r2SCAN gives Ag3La5 in I4/mcm, tetragonal a maximum local magnetic moment of 0.27 μB, a μ_0M_s of 0.12 T, a magnitude of the spin polarisation P at the Fermi energy of 3 % and a min(E_non-FM) − EFM of 10 meV per magnetic atom.